Computed values

| crystal | case | theory | remark | overall reaction energy, normalized per atom removed [eV] |
|---|---|---|---|---|
| fluorinated monoclinic ZrO$_2$($\bar{1}$11) surface at a F coverage of 18.0 nm⁻² | reaction Zr* + 4 F* + 4 HCl(g) → Zr vacancy + ZrCl4(g) + 4 HF(g) at a top Zr atom (originally bonded to 6 F; already out on the surface, 6.4 Å from its lattice site), rebuilt surface structure, A$_{cell}$ = 1.33 nm² | RPBE//r2SCAN+rVV10 | r2SCAN+rVV10 missed its lab check on which materials etch; the surface has many rebuilt forms, and lower ones may exist; the surface is metastable, as it has a lower form | 1.87 |